Computed values

| Formula | Symmetry | Case | Theory | Remark | Formation energy relative to the most stable Ti site in the extreme Si-rich limit, where a native defect has zero formation energy [eV] |
|---|---|---|---|---|---|
| NiSi2 | Fm-3m | interstitial Ti | DFT (PBEsol) | not checked against measurements; the real crystal may never be dilute in its defects | 0.15 |